Task: estimate the SCAN result for the (100) surface plane of RbLiSe (rubidium lithium selenide) (space group P4/nmm, No. 129) (d_slab = 11.4 Å) (remark: doubtful: it includes the strain energy of another functional's geometry).
Answer: γ_surf 0.39 J/m²

Task: estimate the PBEsol result for B2 ScAl (space group Pm-3m).
Answer: compression modulus 82 GPa

Q: What does vdW-DF-C09 give for TiZn3 (space group P63/mmc)?
A: The D(E) averaged from about 0.2 eV below to about 0.2 eV above EF is 0.479 states/eV per atom.

Task: estimate the HSE06 result for Y4BiTe3 (yttrium bismuth telluride) (space group Cmmm, No. 65).
Answer: compression modulus 65 GPa

Task: estimate the PBEsol result for a strontium substitutional on barium (Sr_Ba) (next to 6 Au and 12 Pt) in intermetallic Ba2Pt5Au5 (space group Pmmm, No. 47) (1 out of 4).
Answer: substitution energy -0.05 eV

Task: estimate the r2SCAN result for a neutral sulfur monovacancy (V_S) (next to 3 Hf, 3 S and 1 Zr) in HfZr2S6 (hafnium zirconium sulfide) (space group P-3m1, No. 164) (36-atom cell, μi = μi(pure element)).
Answer: E_form -0.79 eV

Q: What does MS-B86bl give for a neutral Cu vacancy (site 2 of 3) in Sr2Cu4GeP3 (space group P-4m2) (40-atom cell, from the pure elements) (remark: doubtful: it includes the strain energy of another functional's geometry)?
A: The E_form is 0.73 eV.

Task: estimate the r2SCAN result for the (010) surface plane of intermetallic La2PtGa (space group P21/m, No. 11) (d_slab = 13.0 Å).
Answer: mean distance to the closest neighbouring atom 2.850 angstrom, slab thickness between the outermost nuclei 11.01 angstrom and shortest nearest-neighbor distance 2.629 angstrom